Simulation summary

We ran DFT (r2SCAN) on tetragonal Y2NiCu3Al4 in P-4m2 and found that its Al 3p PDOS per atom integrated over occupied states is 2.5 and its occupied Al 3p band centre relative to EF is -2.77 eV.